When the Ra_Cs defect in Cs2NaFeBr6 (I4/mmm) (1/6 substitution) is calculated with r2SCAN+rVV10 (remark: not the ground state), the substitution energy is -2.4 eV. We ran r2SCAN on the As_Si defect (site 8 of 10) in SnSi5 (P1) (1/30 substitution) (remark: doubtful) and found that its substitution energy is 0.5 eV.